First-principles data

α-cristobalite SiO2(101) with a single-silanol density of 4.9 nm⁻², band of the symmetric C-H stretch of CH3 bonded to Si (3 modes per cell) at the reacting site before the step O-SiMe3* + SiCl4 → O-SiCl3* + SiMe3Cl (earlier: SiMe3(NMe2) binds at O-H and loses NMe2 as HNMe2), lateral cell size 1.6 nm²; HSE06-D3(BJ) (remark: not checked against measurements); out-of-plane IR intensity per cell 2.3 km/mol
Ru(0001) (clean), band of the umbrella of CH3 bonded to Ga (2 modes per cell) at the reacting site after the step GaMe3 → GaMe2* + Me*, lateral cell size 1.0 nm²; r²SCAN+rVV10 (remark: not checked against measurements; the product may have lower forms); out-of-plane IR intensity per cell 0.3 km/mol
OH/H-terminated Si(100)-(2×1) (one of each per dimer, all OH on the same side of the dimer row), band of the Si-O stretch of O bonded to Mo and Si (mixed with the Mo-O stretch of O bonded to Mo and Si; one mode per cell) at the reacting site after the step O-H* + MoO2Cl2 → O-MoO2Cl* + HCl, lateral cell size 1.2 nm²; r²SCAN+rVV10 (remark: not checked against measurements; the product may have lower forms); out-of-plane IR intensity per cell 110 km/mol
amorphous InGaZnO4 surface with 6.9 OH groups per nm², band of the symmetric W-O stretch of O bonded to Ga and W (mixed with the Ga-O stretch of O bonded to Ga and W; one mode per cell) at the reacting site after the step O-H* + O-WF5* → (O)2WF4* + HF (earlier: WF6 binds at O-H and loses F as HF), lateral cell size 1.2 nm²; PBEsol (remark: not checked against measurements; one small patch, and a learned potential made the glass; the product may have lower forms; rough, from few k-points); per-cell infrared absorption intensity summed over x and y in the surface plane 630 km/mol
hydroxylated (-111) face of monoclinic-phase HfO2 with singly coordinated OH at 2.3 nm⁻² and bridging OH at 2.3 nm⁻², band of the Hf-O stretch of OH bonded to two Hf (mixed with the antisymmetric Hf-O stretch of O bonded to four Hf; antisymmetric Hf-O stretch of O bonded to C and two Hf; one mode per cell) at the reacting site after the step O-H* + Hf(OMe)4 → O-Hf(OMe)3* + MeOH, lateral cell size 1.3 nm²; PBEsol (remark: not checked against measurements; the product may have lower forms; less sure, as it couples to atoms that were held); out-of-plane IR intensity per cell 6.1 km/mol
β-Si3N4(0001) with 6.0 NH2/nm² and 6.0 NH/nm², band of the symmetric N-H stretch of NH2 bonded to Hf (the lower in wavenumber of 2 such; one mode per cell) at the reacting site after the step N-H* + N-Hf(NH2)3* → (N)2Hf(NH2)2* + NH3 (earlier: HfCl4 binds at N-H and loses Cl as HCl, then NH3 replaces the grafted group's Cl with NH2, releasing HCl (three times)), lateral cell size 1.5 nm²; r²SCAN+rVV10 (remark: not checked against measurements; the product may have lower forms); out-of-plane IR intensity per cell 0.5 km/mol
Mo(110) (clean), band of the antisymmetric stretch of H bonded to Mo and Si (mixed with the symmetric stretch of H bonded to Mo and Si; one mode per cell) at the reacting site before the step SiH2* → SiH* + H* (earlier: SiH4 dissociates at its bond to H, then the fragment gives H to the face), lateral cell size 1.1 nm²; PBEsol (remark: not checked against measurements); out-of-plane IR intensity per cell 0.6 km/mol
hydroxylated α-Al2O3(1-102), with 4.1 terminal OH and 4.1 bridging OH per nm², band of the O-H stretch of hydrogen-bonded OH bonded to three Al (the 2nd highest in wavenumber of 3 such; one mode per cell) at the reacting site after the step O-H* + SiMe3(NMe2) → O-SiMe3* + HNMe2, 1.2 nm² cell; rev-vdW-DF2 (remark: not checked against measurements; the product may have lower forms); out-of-plane IR intensity per cell 75 km/mol
hydroxylated m-ZrO2(-111) (4.5 μ-OH per nm²), band of the O-H stretch of OH bonded to Hf and two Zr (one mode per cell) at the reacting site before the step O-HfCl3* + H2O → O-HfCl2(OH)* + HCl (earlier: HfCl4 binds at O-H and loses Cl as HCl), lateral cell size 1.3 nm²; r²SCAN+rVV10 (remark: not checked against measurements); out-of-plane IR intensity per cell 9.7 km/mol
Si0.5Ge0.5(100) surface with OH on the dimer Si and H on the dimer Ge, in a zigzag pattern along each row, band of the antisymmetric Si-C stretch of CH3 bonded to Si (mixed with the rock of CH3 bonded to Si; 2 modes per cell) at the reacting site after the step O-H* + SiMe3(NMe2) → O-SiMe3* + HNMe2, lateral cell size 1.2 nm²; PBEsol (remark: not checked against measurements; one random arrangement of the alloy; the product may have lower forms); out-of-plane IR intensity per cell 0.0 km/mol
Al(111) (clean), band of the symmetric Si-C stretch of CH3 bonded to Si (one mode per cell) at the reacting site after the step SiMe3* → SiMe2* + Me* (earlier: SiMe3(NMe2) dissociates at its bond to NMe2), lateral cell size 1.1 nm²; PBEsol (remark: not checked against measurements; the product may have lower forms); out-of-plane IR intensity per cell 3.2 km/mol